1. uncovered, distorted (100) face of TaN in its cubic phase, surface Ta atom (bonded to H and 5 N; 0.5 Å below the adsorbate-free surface's top heavy atom) beside reacted SiHMe3 (split into C3H9Si (on N) and H (on Ta)), surface concentration Γ = 0.65 nm⁻²: PBEsol ΔSCF on r2SCAN+rVV10 geometries (remark: its lab check passed, but had no case like this; the thin slab distorts; the surface is metastable, as it has a lower form; the slab is probably too thin, so it may be 0.4 eV off; other products may be lower) core-level Ta 4f7/2 binding-energy shift (relative to the substrate's own line) -0.48 eV